First-principles data

1. AuAlNb6 (Pm-3): DFT (PBEsol) heat of formation -0.16 eV per atom
2. NbTa5Co2S12 (P321): RPBE (remark: doubtful: it includes the strain energy of another functional's geometry) mixing energy relative to CoTa3S6 and CoNb3S6 in the P6322 structure -1.084 meV/atom
3. TiSiN2O (Cc), (010) surface, 5.8 Å film: r2SCAN meta-GGA (remark: doubtful: it includes the strain energy of another functional's geometry) surface energy 1.66 J m⁻²
4. YCI, N-for-C substitution (N_C) in a sheet, 25% N doping: r2SCAN meta-GGA separation of the outermost nuclei along the surface normal 6.970 Å, mean dopant–nearest-neighbour distance 1.350 Å, relative change in area per atom 0.409 %
5. magnesium silicon arsenide (MgSiAs2), (11-20)-oriented slab, ~10 Å thick, indexed on the ordered crystal's axes: DFT-LDA ionisation energy 4.91 eV
6. spinel Rh2MgO4: DFT-LDA heat of formation -1.56 eV per atom
7. Cr2Cl3Br3 (R3), 2D sheet, 2 monolayers: rev-vdW-DF2 ⟨dNN⟩ 2.407 Å, separation of the outermost nuclei along the surface normal 8.703 Å, mean interlayer d-spacing 5.936 Å
8. CsCl-type CsBr (Pm-3m): PET-OMAD-S+D3(BJ) (machine-learned potential) volume per atom 35.5 Å^3/atom